Simulation summary

## NaLiBF5 (C2/c)
AM05 results
remark: doubtful: it includes the strain energy of another functional's geometry
excess enthalpy over a mechanical mixture of I41/amd Li2BF5 and I41/amd Na2BF5: 0.046 meV/atom